Computed values

Cr2GaC MAX phase, (10-10) facet, d_slab = 4.9 Å; r2SCAN (remark: doubtful); workfunction 4.6 eV
RbKMg2F6 (#123), neutral F-site vacancy (V_F) (site 1 of 3), 30 atoms per supercell; HSE06@PBE; theoretical largest E_g near the Fermi energy 6.402 eV; theoretical HOMO-LUMO gap 1.416 eV; total magnetic moment per cell 1 Bohr magnetons; largest local magnetic moment (spin contribution) 0.040 Bohr magnetons
Ge5STe4 (Cm), (010) surface, 4.1 Å film; PBE (remark: doubtful); theoretical direct band gap 0.618 eV
TiGeO4 (#71); MACE-MPA-0 (machine-learned potential); formation energy from the elements -2.4 eV atom⁻¹
FePtSb (#189); PBE; density ρ 12.08 g/cm3; ⟨d_NN⟩ 2.690 Å; unit cell dimension a 7.655 Å; unit-cell parameter c 3.028 Å; avg. distance from Sb to its 11 NNs 2.843 Å
SnGe (R-3m), In substituting for Sn, 1 in 14; PBE (remark: doubtful: it includes the strain energy of another functional's geometry); substitution energy 0.3 eV
GaAl4P5 (#160), (11-20) facet, d_slab = 5.8 Å; PBEsol; VBM depth below vacuum 5.6 eV
hexagonal WN (#187), (11-20) facet, d_slab = 8.6 Å; PBE; surface energy per unit area 1.7 J m-2
orthorhombic La2Ti2O7 (#36), substitutional Nb on the Ti site (Nb_Ti) (site 2 of 2), site fraction 1/8; r2SCAN; total magnetic moment per cell 0.998 Bohr magnetons; largest local magnetic moment (spin contribution) 0.176 Bohr magnetons
Sn2GeSe6 (#162); LDA; theoretical largest E_g near the Fermi energy 0.216 eV; theoretical HOMO-LUMO gap 0.216 eV
HfTaZr6Si8 (#6); MACE-MPA-0 (machine-learned potential); G_Hill 104.5 GPa; E_Hill 256.4 GPa; highest Γ-point phonon frequency of the simulation cell 368.2 cm-1; mixing energy relative to HfZr3Si4 and TaZr3Si4 in the Pm structure -0.565 meV atom⁻¹; VRH Poisson's ratio 0.226; longitudinal sound speed in the polycrystalline material 6.582 km s⁻¹
cubic SrSi2, (001) facet, d_slab = 4.9 Å; MACE-MPA-0+D3(BJ) (machine-learned potential); surface energy per unit area 1.0 J m-2